{"formula": "aluminum nitride (AlN)", "case": "C substituting for N, charge 0, spin 1/2, about Cs symmetry, nucleus: Al with 4 N at 1.89 to 1.91 Å, 2.98 Å from the atom with the most spin", "xc": "r2SCAN on HSE06 geometries", "remark": "the isotropic part lacks core polarization", "isotropic ²⁷Al hyperfine coupling a [MHz]": 4.29, "axial ²⁷Al hyperfine coupling b (A∥ = a + 2b) [MHz]": 0.33}
{"formula": "alpha-alumina", "case": "pair made of N substituting for O and N substituting for O, charge +1, spin 1/2, about C1 symmetry, nucleus: Al with 5 O at 1.84 to 1.98 Å and 1 N at 2.00 Å, 2.83 Å from the atom with the most spin", "xc": "PBEsol on HSE06 geometries", "remark": "the isotropic part lacks core polarization", "isotropic ²⁷Al hyperfine coupling a [MHz]": 67.2, "axial ²⁷Al hyperfine coupling b (A∥ = a + 2b) [MHz]": 6.62}